- melt-quenched amorphous SiO2-B2O3-Al2O3 (molar ratio 81.7:14.2:4.1): r2SCAN+rVV10 (remark: a learned potential made the glass) density 2.186 g/cm³, Young's modulus 53.5 GPa, mean coordination of the cations 3.74, mean bond length 1.579 Å, formation energy -2.88 eV/atom
- melt-quenched amorphous La2O3-HfO2 (molar ratio 69.5:30.5): r2SCAN with HSE06's shift (remark: a learned potential made the glass) calculated Tauc gap 5.04 eV, refractive index at 633 nm 2.077
- melt-quenched amorphous Sb39S32Ge29: r2SCAN with HSE06's shift (remark: a learned potential made the glass) refractive index at 1550 nm 4.448
- melt-quenched amorphous In2O3-HfO2-SnO2 (molar ratio 65.3:24.8:9.9): r2SCAN with HSE06's shift (remark: a learned potential made the glass) refractive index at 633 nm 2.107
- melt-quenched amorphous ZrO2-HfO2-Nb2O5-Al2O3 (molar ratio 44.4:32.1:14.2:9.3): r2SCAN with HSE06's shift (remark: a learned potential made the glass) calculated Tauc gap 4.51 eV, refractive index at 633 nm 2.123
- melt-quenched amorphous Ta2O5-ZrO2 (molar ratio 62.6:37.4): r2SCAN with HSE06's shift (remark: a learned potential made the glass) calculated Tauc gap 4.64 eV, refractive index at 633 nm 2.123
- melt-quenched amorphous Se45Si43S7Ge5: r2SCAN (remark: a learned potential made the glass) static dielectric constant 8.28
- melt-quenched amorphous La2O3-HfO2 (molar ratio 47.1:52.9): r2SCAN (remark: a learned potential made the glass) static dielectric constant 24.2
- amorphous Fe57Co25B18: r2SCAN (remark: a learned potential made the glass) density 7.674 g/cm³, mean coordination 12.4, mean bond length 2.464 Å, formation energy 0.0188 eV/atom
- melt-quenched amorphous Ta2O5-HfO2-Al2O3 (molar ratio 45.8:47.3:6.9): r2SCAN+rVV10 (remark: a learned potential made the glass) density 7.993 g/cm³, Young's modulus 115 GPa, mean coordination of the cations 5.88, mean bond length 2.010 Å, formation energy -3.24 eV/atom
- melt-quenched amorphous SnO2-In2O3-ZnO-Ga2O3 (molar ratio 39:18.2:31.2:11.7): r2SCAN+rVV10 (remark: a learned potential made the glass) density 6.282 g/cm³, Young's modulus 111 GPa, mean coordination of the cations 5.23, mean bond length 2.053 Å, formation energy -1.77 eV/atom
- a-Fe71B15W14: r2SCAN (remark: a learned potential made the glass) density 9.658 g/cm³, mean coordination 12.2, mean bond length 2.542 Å, formation energy 0.149 eV/atom
- melt-quenched amorphous SiO2-MgO (molar ratio 94:6): r2SCAN (remark: a learned potential made the glass) static dielectric constant 3.97
- amorphous Ge21S79: HSE06 (remark: a learned potential made the glass) calculated gap without tail states 3.20 eV
- amorphous Hf40Ta35Ba25 oxide: r2SCAN with HSE06's shift (remark: a learned potential made the glass) calculated Tauc gap 5.19 eV, refractive index at 633 nm 1.991
- amorphous Ge44As6Te50: r2SCAN with HSE06's shift (remark: a learned potential made the glass) refractive index at 1550 nm 4.632
- melt-quenched amorphous HfO2-ZrO2-BaO (molar ratio 46:29:25): r2SCAN (remark: a learned potential made the glass) static dielectric constant 16.6
- melt-quenched amorphous S79As21: r2SCAN with HSE06's shift (remark: a learned potential made the glass) refractive index at 1550 nm 2.318
- melt-quenched amorphous In2O3-SiO2-SnO2 (molar ratio 60:22.4:17.6): r2SCAN with HSE06's shift (remark: a learned potential made the glass) refractive index at 633 nm 2.037
- melt-quenched amorphous Te33Ge31Se23In13: r2SCAN (remark: a learned potential made the glass) static dielectric constant 23.4
- melt-quenched amorphous SiO2-BaO-B2O3 (molar ratio 78.8:17.6:3.6): r2SCAN with HSE06's shift (remark: a learned potential made the glass) calculated Tauc gap 6.51 eV, refractive index at 633 nm 1.534
- amorphous Si43Se36S21: r2SCAN with HSE06's shift (remark: a learned potential made the glass) refractive index at 1550 nm 2.247
- melt-quenched amorphous S46As35Ge19: a learned potential density 3.309 g/cm³, number density 36.39 atoms/nm³, mean coordination 2.728
- amorphous Hf73Sc27 oxide: r2SCAN+rVV10 (remark: a learned potential made the glass) density 8.074 g/cm³, Young's modulus 141 GPa, mean coordination of the cations 6.24, mean bond length 2.103 Å, formation energy -3.75 eV/atom
- melt-quenched amorphous SiO2-P2O5-ZrO2 (molar ratio 74.4:11.1:14.4): r2SCAN+rVV10 (remark: a learned potential made the glass) density 2.654 g/cm³, Young's modulus 68.5 GPa, mean coordination of the cations 4.22, mean bond length 1.682 Å, formation energy -2.90 eV/atom
- amorphous Al54Ge46 oxide: r2SCAN with HSE06's shift (remark: a learned potential made the glass) calculated Tauc gap 4.54 eV, refractive index at 633 nm 1.716
- melt-quenched amorphous Ta2O5-HfO2-SiO2-SrO (molar ratio 44.9:33.3:11.6:10.1): r2SCAN (remark: a learned potential made the glass) static dielectric constant 16.1
- amorphous Si50Al40Ti10 oxide: r2SCAN (remark: a learned potential made the glass) static dielectric constant 6.53
- melt-quenched amorphous SiO2-La2O3-Al2O3 (molar ratio 73.4:16.5:10.1): r2SCAN (remark: a learned potential made the glass) calculated gap with tail states 4.44 eV
- melt-quenched amorphous Te67Se19Ge14: r2SCAN+rVV10 (remark: a learned potential made the glass) density 5.279 g/cm³, Young's modulus 18.1 GPa, mean coordination 2.38, mean bond length 2.654 Å, formation energy 0.0306 eV/atom
- melt-quenched amorphous SnO2-In2O3-Ga2O3 (24.8 mol% In2O3 and 21.2 mol% Ga2O3, balance SnO2): r2SCAN with HSE06's shift (remark: a learned potential made the glass) refractive index at 633 nm 2.057
- amorphous Si77Al13La10 oxide: r2SCAN with HSE06's shift (remark: a learned potential made the glass) refractive index at 633 nm 1.564